First-principles data

Fr4ZnP2 in R-3m, P(Zn)^×, periodic cell with 28 atoms | DD-RSH-CAM | M_tot per cell: 3 Bohr magnetons | maximum local spin moment: 0.399 Bohr magnetons
Fr3MnO4 in Imm2, Cl(O) (6-fold site), substitution level 1/16 | PBEsol | M_tot per cell: 9 Bohr magnetons | maximum local spin moment: 2.117 Bohr magnetons
AgInGeS4 in I-4, Pb(In), substitution level 1/5 | r2SCAN | M_tot per cell: 1 Bohr magnetons | maximum local spin moment: 0.140 Bohr magnetons
Ba3ZrTi2O9 in Amm2, V(Ba)^× (site 2 of 2), periodic cell with 30 atoms | MS-B86bl | M_tot per cell: 1.996 Bohr magnetons | maximum local spin moment: 0.391 Bohr magnetons
LuAlB2O6 in R-3, Cd(Al), substitution level 1/4 | PBEsol | M_tot per cell: 1 Bohr magnetons | maximum local spin moment: 0.097 Bohr magnetons
Sr2SnO4 (strontium orthostannate) in P42/ncm, Mn(Sn), substitution level 1/4 | PBEsol+U | M_tot per cell: 3 Bohr magnetons | maximum local spin moment: 2.935 Bohr magnetons
ordered YTlS0.5Se1.5 in P3m1, V(Y)^× (next to 6 Se), periodic cell with 32 atoms | LDA (remark: doubtful) | M_tot per cell: 0.000 Bohr magnetons | maximum local spin moment: 0.000 Bohr magnetons
zinc-blende GaP in F-43m, V substituting for Ga, 1 in 27 | HSE06 | M_tot per cell: 2 Bohr magnetons | maximum local spin moment: 1.825 Bohr magnetons
AgIn4AlTe8 in P-42m, Bi(Te) (next to 1 Ag and 2 In), substitution level 1/16 | r2SCAN (remark: doubtful) | M_tot per cell: 0.333 Bohr magnetons | maximum local spin moment: 0.112 Bohr magnetons
NiTa2O6 (nickel tantalate) in P42/mnm, Mn(Ni), substitution level 1/4 | r2SCAN | M_tot per cell: 11 Bohr magnetons | maximum local spin moment: 4.276 Bohr magnetons
wolframite-type magnesium tungstate, La(W), substitution level 1/8 | r2SCAN+rVV10 | M_tot per cell: 3 Bohr magnetons | maximum local spin moment: 0.728 Bohr magnetons
Ca2TiO4 in Fddd, V(Ca)^×, periodic cell with 28 atoms | r2SCAN | M_tot per cell: 2 Bohr magnetons | maximum local spin moment: 0.364 Bohr magnetons
MnTeMoO6, S(O) (3-fold site) in a sheet, substitution level 1/24 | optPBE-vdW (remark: not the ground state) | M_tot per cell: 20 Bohr magnetons | maximum local spin moment: 4.442 Bohr magnetons
Sb3Te2S in P-3m1, B(i)^×, periodic cell with 48 atoms | r2SCAN+D4 (remark: doubtful: the moment doesn't fit the electron count, so bands are partly filled on this k-mesh) | M_tot per cell: 0.590 Bohr magnetons | maximum local spin moment: 0.054 Bohr magnetons
Na2ScCrSe4 in P2/m, Cl substituting for Se (next to 1 Cr, 3 Na and 2 Sc), 1 in 16 | r2SCAN | M_tot per cell: 13 Bohr magnetons | maximum local spin moment: 3.637 Bohr magnetons
Rb2OsF2Br4 in C2/m, Ga substituting for Os, 1 in 4 | r2SCAN | M_tot per cell: 7 Bohr magnetons | maximum local spin moment: 1.320 Bohr magnetons